Computed values

We ran PBEsol on the (100) surface of SrRuO3 (Pnma) (11.0 Å film) and found that its mean distance to the nearest neighbour is 2.039 Å, its distance between the film's outermost nuclei is 10.29 Å and its shortest distance between two atoms is 1.848 Å.